DFT results

- (101)-oriented alpha-cristobalite SiO2 with 4.9 Q3 Si-OH surface sites per nm², band of the O-H stretch of weakly hydrogen-bonded OH bonded to Si (the higher in wavenumber of 2 such; 2 modes per cell) at the reacting site before the step O-H* + GaMe3 → O-GaMe2* + CH4, 1.6 nm² cell: r²SCAN+rVV10 average length of the stretching bonds 0.964 Å, bond-parallel Cartesian force constant k∥ between the two bonded atoms 48.9 eV/Å², H-bond length d(H···O) 2.55 Å